Calculated properties

Within DFT (r2SCAN), BaAgAu2In in I-4m2 is found to have an unscreened intraband plasma energy of 4.90 eV, a smallest principal Drude plasma energy ħω_p of 4.33 eV, a plasmonic quality factor −ε_1/ε_2 at 633 nm of 1.1, a solar absorptance of an opaque sample of 33 %, a visible light transmission (VLT) through a 10 nm film of 40 % and an energy width ΔE of the hyperbolic window of 0.00 eV.
Within DFT (r2SCAN), the Sc-Mg-Zr compound Sc2MgZr in #160 is found to have an unscreened intraband plasma energy of 2.52 eV, a smallest principal Drude plasma energy ħω_p of 1.25 eV, a lowest volume plasmon energy E_p of 13.34 eV, a plasmonic quality factor −ε_1/ε_2 at 633 nm of 0.65, a solar absorptance of an opaque sample of 36 % and a visible light transmission (VLT) through a 10 nm film of 34 %.
the Nb-Cu-Zn compound NbCu2Zn in #123 was studied in DFT (r2SCAN), where its unscreened intraband plasma energy equals 7.31 eV, its smallest principal Drude plasma energy ħω_p equals 5.36 eV, its lowest volume plasmon energy E_p equals 14.27 eV, its plasmonic quality factor −ε_1/ε_2 at 633 nm equals 0.48, its solar absorptance of an opaque sample equals 32 % and its visible light transmission (VLT) through a 10 nm film equals 33 %.
Li2MgPd4Al in R-3m was studied in DFT (r2SCAN), where its unscreened intraband plasma energy equals 5.79 eV, its lowest volume plasmon energy E_p equals 15.33 eV, its plasmonic quality factor −ε_1/ε_2 at 633 nm equals 0.73, its solar absorptance of an opaque sample equals 29 %, its visible light transmission (VLT) through a 10 nm film equals 33 % and its energy width ΔE of the hyperbolic window equals 0.00 eV.
the Sr-Ca-La compound SrCa4La in #123 was studied in DFT (r2SCAN), where its unscreened intraband plasma energy equals 2.36 eV, its smallest principal Drude plasma energy ħω_p equals 1.54 eV, its lowest volume plasmon energy E_p equals 4.24 eV, its optical transparency window width ΔE above the plasmon equals 0.00 eV, its plasmonic quality factor −ε_1/ε_2 at 633 nm equals 1.2 and its solar absorptance of an opaque sample equals 33 %.
Within DFT (r2SCAN), the Y-Mg-Al compound YMg2Al in #216 is found to have an unscreened intraband plasma energy of 3.42 eV, a lowest volume plasmon energy E_p of 12.54 eV, a solar absorptance of an opaque sample of 39 %, a visible light transmission (VLT) through a 10 nm film of 17 % and a mean imaginary dielectric constant ε₂ due to interband transitions at wavelengths of 800 to 2500 nm of 46.
Within DFT (r2SCAN), TiWN2 in P4/mmm is found to have an unscreened intraband plasma energy of 8.89 eV, a smallest principal Drude plasma energy ħω_p of 8.32 eV, a lowest volume plasmon energy E_p of 16.81 eV, a plasmonic quality factor −ε_1/ε_2 at 633 nm of 3.4, a solar absorptance of an opaque sample of 13 % and a visible light transmission (VLT) through a 10 nm film of 35 %.
Within DFT (r2SCAN), the cerium vanadium tungsten nitride Ce2VWN6 in #14 is found to have an unscreened intraband plasma energy of 2.80 eV, a smallest principal Drude plasma energy ħω_p of 2.69 eV, a lowest volume plasmon energy E_p of 14.05 eV, a solar absorptance of an opaque sample of 55 %, a visible light transmission (VLT) through a 10 nm film of 26 % and an energy width ΔE of the hyperbolic window of 0.00 eV.